{"compound": "activated complex of the bimolecular gas-phase abstraction in which AlH(CH₃)₂ and NH₂ react to form AlH(CH₂)(CH₃) and NH₃", "system": "reaction path with spin multiplicity 2", "method": "ωB97X-D3(BJ)", "breaking C–H bond length [Å]": 1.35, "Mayer bond order (MBO) of the C–H bond being broken": 0.52, "length of the developing nitrogen–hydrogen bond [Å]": 1.41, "MBO(N···H) for the bond being formed": 0.35}
{"compound": "activated complex of the bimolecular gas-phase abstraction in which Al(CH₃)₂Cl and CH₃ react to form Al(CH₂)(CH₃)Cl and CH₄", "system": "reaction path with spin multiplicity 2", "method": "ωB97X-D3(BJ)", "breaking C–H bond length [Å]": 1.30, "Mayer bond order (MBO) of the C–H bond being broken": 0.55, "length of the developing carbon–hydrogen bond [Å]": 1.41, "MBO(C···H) for the bond being formed": 0.48}
{"compound": "gaseous CHFI⁻", "system": "singlet, anion of: fluoroiodomethyl radical", "method": "ωB97X-D3(BJ)", "distance between C and H [Å]": 1.113, "distance between C and F [Å]": 1.411, "distance between C and I [Å]": 2.397, "angle between the C–F and C–H bonds [degrees]": 101, "angle between the C–F and C–I bonds [degrees]": 103, "angle between the C–H and C–I bonds [degrees]": 91}
{"compound": "transition state for the gas-phase abstraction reaction Ga(C₂H₅)₃ + H → Ga(CH₃CH)(C₂H₅)₂ + H₂", "system": "reaction path with spin multiplicity 2", "method": "ωB97X-D3(BJ)", "breaking C–H bond length [Å]": 1.31, "Mayer bond order (MBO) of the C–H bond being broken": 0.51, "forming H-H bond distance [Å]": 1.00, "Mayer bond order for the newly forming hydrogen–hydrogen bond": 0.42}
{"compound": "reactant complex of the gas-phase abstraction Ir(MeCp)(cod) + CH3 → Ir(cyclo[C(CH2)CHCHCHCH])(cod) + CH4", "system": "doublet; cod: 1,5-cyclooctadiene", "method": "ωB97X-D3(BJ)", "C–H separation for the bond that undergoes scission in the reaction [Å]": 1.10, "bond order (Mayer) of the C–H bond broken on going from reactants to products": 0.95, "C-H bond distance (bond that forms during the reaction) [Å]": 2.84, "Mayer bond order (MBO) of the C–H bond created during the reaction": 0.03}
{"compound": "activated complex of the bimolecular gas-phase abstraction in which Si(CH₃)₄ and OH react to form Si(CH₂)(CH₃)₃ and H₂O", "system": "reaction path with spin multiplicity 2", "method": "ωB97X-D3(BJ)", "breaking C–H bond length [Å]": 1.19, "Mayer bond order (MBO) of the C–H bond being broken": 0.71, "length of the developing oxygen–hydrogen bond [Å]": 1.38, "MBO(O···H) for the bond being formed": 0.34}
{"compound": "gaseous CHCl2I", "system": "name: dichloroiodomethane", "method": "ωB97X-D3(BJ)", "distance between C and H [Å]": 1.083, "centre-to-ligand C–Cl distance [Å]": 1.755, "distance between C and I [Å]": 2.122, "θ(Cl–C–Cl) [degrees]": 111, "angle between the C–Cl and C–H bonds [degrees]": 108, "angle between the C–Cl and C–I bonds [degrees]": 111}
{"compound": "the transition state of the gas-phase abstraction Rh(Me-amd)(CO)2 + H → Rh(CH3NC(CH3)NCH2)(CO)2 + H2", "system": "doublet path; Me-amd: N,N'-dimethylacetamidinate", "method": "ωB97X-D3(BJ)", "breaking C–H bond length [Å]": 1.26, "Mayer bond order (MBO) of the C–H bond being broken": 0.62, "forming H-H bond distance [Å]": 1.07, "Mayer bond order for the newly forming hydrogen–hydrogen bond": 0.34}
{"compound": "product complex of the gas-phase abstraction Ru(CH2CHCHCH2)(PhEt) + OH → Ru(cyclo[C(CHCH3)CHCHCHCHCH])(CH2CHCHCH2) + H2O", "system": "doublet; PhEt: ethylbenzene", "method": "ωB97X-D3(BJ)", "C–H separation for the bond that undergoes scission in the reaction [Å]": 3.69, "bond order (Mayer) of the C–H bond broken on going from reactants to products": 0.00, "O-H bond distance (bond that forms during the reaction) [Å]": 0.98, "Mayer bond order (MBO) of the O–H bond created during the reaction": 0.95}
{"compound": "reactant complex of the gas-phase abstraction Ru(dmpd)2 + OH → Ru(CH3C(CH2)CHC(CH2)CH2)(dmpd) + H2O", "system": "doublet; dmpd: 2,4-dimethylpentadienyl", "method": "ωB97X-D3(BJ)", "C–H separation for the bond that undergoes scission in the reaction [Å]": 1.10, "bond order (Mayer) of the C–H bond broken on going from reactants to products": 0.95, "O-H bond distance (bond that forms during the reaction) [Å]": 2.38, "Mayer bond order (MBO) of the O–H bond created during the reaction": 0.00}
{"compound": "gas-phase abstraction Pt(CH3)2(cod) + H → Pt(cyclo[CH2CH2CHCHCH2CHCHCH])(CH3)2 + H2", "system": "cod: 1,5-cyclooctadiene", "method": "ωB97X-D3(BJ)", "length of the reacting C–H bond in the first reactant [Å]": 1.11, "Mayer bond index for the C-H bond that reacts in the first reactant": 0.94, "q_Hirshfeld(Pt) in the first reactant [e]": 0.36, "first-reactant Hirshfeld net charge on the reacting C [e]": -0.07}
{"compound": "formation of NiH(CH₃)(CO)₃ from Ni(CO)₃ and CH₄ by gas-phase oxidative addition", "method": "ωB97X-D3(BJ)", "remark": "a species has a lower, rearranged form; the path may end in a higher isomer of the product", "interatomic distance of the former C–H bond in the product [Å]": 3.49, "residual C···H Mayer bond order in the product after cleavage of that bond": 0.11, "interatomic distance R(Ni-C) of the newly created bond in the product [Å]": 2.00, "BO_Mayer(Ni–C) of the new bond in the product": 0.82, "interatomic distance R(Ni-H) of the newly created bond in the product [Å]": 1.48, "BO_Mayer(Ni–H) of the new bond in the product": 0.69}
{"compound": "gas-phase abstraction Pt(CH3)3Cp + H → Pt(CH2)(CH3)2Cp + H2", "method": "ωB97X-D3(BJ)", "length of the reacting C–H bond in the first reactant [Å]": 1.10, "Mayer bond index for the C-H bond that reacts in the first reactant": 0.94, "q_Hirshfeld(Pt) in the first reactant [e]": 0.49, "first-reactant Hirshfeld net charge on the reacting C [e]": -0.22}
{"compound": "gaseous CHF2Cl⁻", "system": "doublet, in loosely held pieces, anion of: chlorodifluoromethane", "method": "ωB97X-D3(BJ)", "distance between C and H [Å]": 1.107, "minimum internuclear distance r_min(C–F) [Å]": 1.345, "distance between C and Cl [Å]": 3.364}
{"compound": "gaseous CH3CCC(CH3)O", "method": "PBE0-D3(BJ)", "r(C–H) [Å]": 1.09, "d_min(C-C) [Å]": 1.200, "maximum carbon–carbon bond distance [Å]": 1.50, "r(C–O) [Å]": 1.21}
{"compound": "the gas-phase abstraction Si(CH3)3(N(CH3)2) + OH → Si(CH2)(CH3)2(N(CH3)2) + H2O", "method": "ωB97X-D3(BJ)", "length of the reacting C–H bond in the first reactant [Å]": 1.10, "Mayer bond index for the C-H bond that reacts in the first reactant": 0.92, "first-reactant Hirshfeld net charge on the reacting C [e]": -0.24}